Simulation summary

| Crystal | Space group | Functional | Total magnetic moment per atom [μB/atom] |
|---|---|---|---|
| sodium cobalt sulfide (Na2CoS2) | P-4m2 | DFT-r2SCAN | 0.00 |
| strontium hafnium bismuth nitride (SrHfBiN) | P4/nmm | DFT-HSE06 | 0.00 |